Calculated properties

According to PBE, LiAgCrO4 [#82] has a total magnetic moment per atom of 0.00 Bohr magnetons per atom.
According to PBE, PrFe2B6 [#71] has a theoretical density of 6.36 g/cm^3, a formation energy ΔEcp relative to the most competing phases of 13 meV atom⁻¹ and a DOS at EF of 0.36 per eV per atom.